Compound; Symmetry; Case; Functional; Remark; Formation energy [eV]
Al1 As1 In2 Sb2; P3m1, trigonal; As_In^{0} (next to 4 Sb), 24-atom simulation cell, with respect to the elemental phases; PET-OMAD-S (machine-learned potential); -; 0.95
Nb2CN; Imm2; neutral N-on-C antisite, 32-atom cell, from the pure elements; DFT (r2SCAN); -; -2.23
ordered ZnS0.6Se0.4; Cm, monoclinic; V_S^{0} (site 3 of 3), 30-atom simulation cell, with respect to the elemental phases; SevenNet-l3i5 (machine-learned potential); -; 3.88
C3 Ge2 Si7; Cm, monoclinic; V_C^{0} (site 2 of 3), 36-atom simulation cell, with respect to the elemental phases; DFT-LDA; doubtful: it includes the strain energy of another functional's geometry; 0.22
ordered Cd0.75Zn0.25S0.75Se0.25; Ima2, orthorhombic; O_i^{0}, 32-atom simulation cell, with respect to the elemental phases; DFT (PBEsol); -; -0.10
Ge2 Pb3 Si1; P3m1, trigonal; V_Pb^{0} (next to 4 Ge), 24-atom simulation cell, with respect to the elemental phases; DFT (PBEsol); -; 0.60
Hf1 Ni2 Sb2 Sr1; R3m, rhombohedral; Sb_Hf^{0}, 24-atom simulation cell, with respect to the elemental phases; DFT (PBEsol); -; 2.37
Al1 As3 Ga2; Imm2, orthorhombic; V_Ga^{0}, 30-atom simulation cell, with respect to the elemental phases; PBE+D3; doubtful: it includes the strain energy of another functional's geometry; 3.41
ordered Hf0.25Ti0.75O2; P2, monoclinic; V_Ti^{0} (site 1 of 3), 24-atom simulation cell, with respect to the elemental phases; DFT (PBE); doubtful: it includes the strain energy of another functional's geometry; 15.18
Al4 Ga1 In1 N6; Cm, monoclinic; H_i^{0}, 36-atom simulation cell, with respect to the elemental phases; vdW-DF-C09; doubtful: it includes the strain energy of another functional's geometry; 2.27
Hf1 Li2 O6 W1; R3, rhombohedral; Li_i^{0}, 40-atom simulation cell, with respect to the elemental phases; DFT (PBE); -; -0.64
Ir2Pb2O7; Fd-3m; neutral O vacancy (4-fold site), 44-atom cell, from the pure elements; DFT (PBEsol); -; 0.67